Si(001)-(2×1):H at an in-plane strain of +1.5%, neutral Te atom on Si's site, A = 2.44 nm² per surface cell | rev-vdW-DF2//r2SCAN+rVV10 (remark: r2SCAN+rVV10 missed its lab check) | surface segregation energy from atomic layer 9 to atomic layer 1 (top layer = 1), with the site's H displaced to the gas as ½ H₂, negative if favourable: -1.44 eV